With r2SCAN molecular dynamics, we obtain for one impact of a neutral 25 eV Ar atom on rearranged form of bare β-Si3N4(0001) (incident along the normal, aimed at a point 0.1 Å from the highest Si atom, on a line that passes 0.10 Å from Si 0.6 Å below the top and 1.66 Å from N at the top, slab at 0 K, depths below the host's highest atom, negative above it) (remark: one trajectory, not a mean) a projectile kinetic energy at 1.2 fs of 25.02 eV, a projectile kinetic energy at 7.1 fs of 24.94 eV, a projectile kinetic energy at 13 fs of 24.18 eV, a projectile kinetic energy at 19.2 fs of 20.20 eV, a projectile kinetic energy at 25.2 fs of 6.48 eV and a projectile kinetic energy at 31.8 fs of 0.51 eV.

With LC-ωPBE-D3(BJ)/SMD//B3LYP-D4, we obtain for the aqueous cleavage of the Si-H bond of Si(CH3)3-H (a cluster model of hydrogen-rich SiC or SiCO) by HF (microsolvated by 3 additional H2O, c(etchant) = 1 mol/L, direct path without an adduct) (remark: this method missed its lab check; the change with temperature is unreliable) a log₁₀(k_TST/s⁻¹) per bond (80 °C, [etchant] = 1 M) of -8.0.